DFT results

HfO₄Zr (Cmmm), aluminum replacing zirconium (Al_Zr), under the most favourable growth conditions for the dopant, Δμ_Al = -6.62 eV and Δμ_Zr = -9.04 eV relative to the elemental phases; r2SCAN with HSE06 band edges (remark: the host itself is unstable; the chemical potentials are unsure; not checked against measurements); formation energy with Fermi level at valence band top (charge +1) 2.02 eV; formation energy with Fermi level at valence band top (charge -1) 3.15 eV; formation energy with Fermi level in mid gap 0.50 eV
tetragonal BaTiO3 (P4mm), interstitial Cl, in the growth that favours it most, with chemical potentials relative to the elements of -1.52 eV for Cl; r2SCAN with HSE06 band edges (remark: the perfect host is probably unstable at 0 K; a lower state may be missing; not checked against measurements); formation energy with Fermi level at valence band top (charge 0) 6.49 eV
InAl7N8 (Cm), Ni on In's site, an ordered alloy, with chemical potentials relative to the elements of -0.6 eV for Ni and 0 eV for In; r2SCAN with HSE06 band edges (remark: not checked against measurements); formation energy with Fermi level at valence band top (charge +2) 0.96 eV; formation energy with Fermi level at valence band top (charge +1) 1.07 eV; formation energy with Fermi level at valence band top (charge 0) 1.76 eV; formation energy with Fermi level at valence band top (charge -1) 4.47 eV; formation energy with Fermi level at valence band top (charge -2) 9.07 eV; formation energy with Fermi level in mid gap 1.76 eV
Al₇GaN₈ (Cm), molybdenum replacing gallium (Mo_Ga), chemically ordered alloy, elemental reservoirs (Δμi = 0 for all species); HSE06 (remark: a hybrid suits this metal reservoir poorly; not checked against measurements); formation energy with Fermi level at valence band top (charge -1) 7.89 eV; formation energy with Fermi level at valence band top (charge -2) 12.94 eV
zinc-blende InP (F-43m), Ga on In's site, in the growth that favours it most, with chemical potentials relative to the elements of -0.32 eV for Ga and 0 eV for In; r2SCAN+rVV10 with HSE06 band edges (remark: not checked against measurements); formation energy with Fermi level at valence band top (charge 0) 0.17 eV; formation energy with Fermi level in mid gap 0.17 eV
ScAl7N8 (Cm), B on N's site, an ordered alloy, on the 2a site with 4 Al neighbours at a mean 1.94 Å, in the growth that favours it most, with chemical potentials relative to the elements of -0.7 eV for B and -3.05 eV for N; r2SCAN with HSE06 band edges (remark: the host itself is unstable; the chemical potentials are unsure; not checked against measurements); formation energy with Fermi level at valence band top (charge +2) 0.58 eV; formation energy with Fermi level at valence band top (charge +1) 2.17 eV; formation energy with Fermi level at valence band top (charge 0) 4.24 eV; formation energy with Fermi level at valence band top (charge -1) 7.02 eV; formation energy with Fermi level at valence band top (charge -2) 10.52 eV; formation energy with Fermi level in mid gap 4.24 eV
AsIn₄P₃ (P4̄3m), carbon interstitial (Cᵢ), ordered phase of the alloy, optimal growth conditions for incorporation, C chemical potential 0 eV relative to its elemental reference; r2SCAN+rVV10 with HSE06 band edges (remark: a lower state may be missing; not checked against measurements); formation energy with Fermi level at valence band top (charge +2) 3.62 eV; formation energy with Fermi level at valence band top (charge +1) 3.77 eV; formation energy with Fermi level at valence band top (charge 0) 4.31 eV; formation energy with Fermi level at valence band top (charge -1) 5.68 eV; formation energy with Fermi level in mid gap 4.31 eV
h-BN (P63/mmc), Pd on B's site, with the pure elements as reservoirs; HSE06 (remark: a hybrid suits this metal reservoir poorly; not checked against measurements); formation energy with Fermi level at valence band top (charge -3) 20.97 eV
CuAu-ordered AlAs₂Ga (P4̄m2), scandium replacing aluminum (Sc_Al), atomically ordered alloy, growth limit most favourable to defect formation, scandium and aluminum chemical potentials of -2.29 and -0.34 eV, respectively, measured from the elements; r2SCAN with HSE06 band edges (remark: not checked against measurements); formation energy with Fermi level at valence band top (charge 0) 1.58 eV; formation energy with Fermi level in mid gap 1.58 eV
YAG (Y3Al5O12) (Ia-3d), As on O's site, in the growth that favours it most, with chemical potentials relative to the elements of 0 eV for As and -4.3 eV for O; r2SCAN with HSE06 band edges (remark: an unsure finite-size correction; not checked against measurements); formation energy with Fermi level at valence band top (charge +5) -8.23 eV; formation energy with Fermi level at valence band top (charge +4) -6.11 eV; formation energy with Fermi level at valence band top (charge +3) -3.77 eV
beta-Si3N4 (P63/m), interstitial Au, in the growth that favours it most, with chemical potentials relative to the elements of 0 eV for Au; r2SCAN with HSE06 band edges (remark: a lower state may be missing; not checked against measurements); formation energy with Fermi level at valence band top (charge +2) 1.71 eV; formation energy with Fermi level at valence band top (charge +1) 1.61 eV; formation energy with Fermi level at valence band top (charge 0) 4.80 eV; formation energy with Fermi level at valence band top (charge -1) 8.20 eV; formation energy with Fermi level in mid gap 4.50 eV
2H-Se₂W (P6₃/mmc), gold replacing tungsten (Au_W), under the most favourable growth conditions for the dopant, Δμ_Au = -0.18 eV and Δμ_W = -1.83 eV relative to the elemental phases; r2SCAN+rVV10 with HSE06 band edges (remark: not checked against measurements); formation energy with Fermi level at valence band top (charge +1) 3.47 eV; formation energy with Fermi level at valence band top (charge 0) 3.77 eV; formation energy with Fermi level at valence band top (charge -1) 4.65 eV; formation energy with Fermi level at valence band top (charge -2) 5.89 eV; formation energy with Fermi level at valence band top (charge -3) 7.62 eV; formation energy with Fermi level in mid gap 3.77 eV
beta-CSi, molybdenum replacing silicon (Mo_Si), under the most favourable growth conditions for the dopant, Δμ_Mo = -0.3 eV and Δμ_Si = -0.57 eV relative to the elemental phases; r2SCAN with HSE06 band edges (remark: not checked against measurements); formation energy with Fermi level at valence band top (charge +2) 1.28 eV; formation energy with Fermi level at valence band top (charge +1) 2.17 eV; formation energy with Fermi level at valence band top (charge 0) 3.62 eV; formation energy with Fermi level in mid gap 3.28 eV
zinc-blende GeSi, carbon replacing silicon (C_Si), under the most favourable growth conditions for the dopant, Δμ_C = -0.59 eV and Δμ_Si = 0 eV relative to the elemental phases; r2SCAN with HSE06 band edges (remark: not checked against measurements); formation energy with Fermi level at valence band top (charge 0) 2.99 eV; formation energy with Fermi level in mid gap 2.99 eV
hawleyite (CdS), silicon replacing cadmium (Si_Cd), under the most favourable growth conditions for the dopant, Δμ_Si = 0 eV and Δμ_Cd = -0.39 eV relative to the elemental phases; r2SCAN with HSE06 band edges (remark: not checked against measurements); formation energy with Fermi level at valence band top (charge +2) -2.11 eV; formation energy with Fermi level in mid gap 0.00 eV
MgAl2O4 spinel (Fd-3m), La on Al's site, in the growth that favours it most, with chemical potentials relative to the elements of -1.4 eV for La and -0.17 eV for Al; r2SCAN with HSE06 band edges (remark: not converged with the cell's size; not checked against measurements); formation energy with Fermi level at valence band top (charge 0) 4.46 eV; formation energy with Fermi level in mid gap 4.46 eV
bixbyite In₂O₃, manganese replacing indium (Mn_In), at the 24d position, 6 × O at ⟨d⟩ = 2.19 Å, dopant-favourable limit of the growth conditions (Δμ_Mn = -2.98 eV, Δμ_In = -2.22 eV, zero = pure element); r2SCAN with HSE06 band edges (remark: a lower state may be missing; the defect may not keep this charge in a larger cell; an unsure finite-size correction; not checked against measurements); formation energy with Fermi level at valence band top (charge +4) -1.41 eV
trigonal Te (P3121), O on Te's site, in the growth that favours it most, with chemical potentials relative to the elements of -1.68 eV for O and 0 eV for Te; r2SCAN+rVV10 with HSE06 band edges (remark: an unsure finite-size correction; not checked against measurements); formation energy with Fermi level at valence band top (charge 0) 1.57 eV; formation energy with Fermi level at valence band top (charge -1) 2.19 eV; formation energy with Fermi level at valence band top (charge -2) 2.49 eV; formation energy with Fermi level in mid gap 1.57 eV
CN₄Si₂ (Aea2), hydrogen replacing nitrogen (H_N), on the 8b site with 1 C neighbours at a mean 1.21 Å, with chemical potentials relative to the elements of -0.71 eV for H and 0 eV for N; r2SCAN with HSE06 band edges (remark: the host itself is unstable; the chemical potentials are unsure; not checked against measurements); formation energy with Fermi level at valence band top (charge +2) 0.80 eV; formation energy with Fermi level at valence band top (charge +1) 2.40 eV; formation energy with Fermi level at valence band top (charge 0) 3.03 eV; formation energy with Fermi level at valence band top (charge -1) 7.88 eV; formation energy with Fermi level at valence band top (charge -2) 12.36 eV; formation energy with Fermi level in mid gap 3.03 eV
GaN, tantalum interstitial (Taᵢ), under the most favourable growth conditions for the dopant, Δμ_Ta = -1.4 eV relative to the elemental phase; r2SCAN with HSE06 band edges (remark: a lower state may be missing; the guest may have taken a host atom's site; not checked against measurements); formation energy with Fermi level at valence band top (charge +2) 4.89 eV
polar orthorhombic O₂Zr, strontium replacing zirconium (Sr_Zr), under the most favourable growth conditions for the dopant, Δμ_Sr = -5.67 eV and Δμ_Zr = -8.99 eV relative to the elemental phases; r2SCAN with HSE06 band edges (remark: not checked against measurements); formation energy with Fermi level at valence band top (charge 0) 4.28 eV; formation energy with Fermi level at valence band top (charge -2) 6.33 eV; formation energy with Fermi level in mid gap 0.83 eV
trigonal LiNbO₃, gallium replacing niobium (Ga_Nb), under the most favourable growth conditions for the dopant, Δμ_Ga = -3.7 eV and Δμ_Nb = -7.72 eV relative to the elemental phases; r2SCAN with HSE06 band edges (remark: not checked against measurements); formation energy with Fermi level at valence band top (charge -2) 6.68 eV; formation energy with Fermi level in mid gap 1.65 eV
InN, iron interstitial (Feᵢ), with Δμ_Fe = -0.05 eV relative to the elemental phase; r2SCAN with HSE06 band edges (remark: an unsure finite-size correction; a lower state may be missing; not checked against measurements); formation energy with Fermi level at valence band top (charge +3) -0.18 eV; formation energy with Fermi level at valence band top (charge +2) -0.08 eV; formation energy with Fermi level in mid gap 0.60 eV
cristobalite-like GeSe₂ (I4̄2d), tungsten replacing germanium (W_Ge), under the most favourable growth conditions for the dopant, Δμ_W = -1.83 eV and Δμ_Ge = -0.9 eV relative to the elemental phases; r2SCAN+rVV10 with HSE06 band edges (remark: not checked against measurements); formation energy with Fermi level at valence band top (charge +2) 1.02 eV; formation energy with Fermi level at valence band top (charge +1) 1.23 eV; formation energy with Fermi level at valence band top (charge 0) 2.23 eV; formation energy with Fermi level at valence band top (charge -1) 3.97 eV; formation energy with Fermi level at valence band top (charge -2) 5.71 eV; formation energy with Fermi level at valence band top (charge -3) 8.13 eV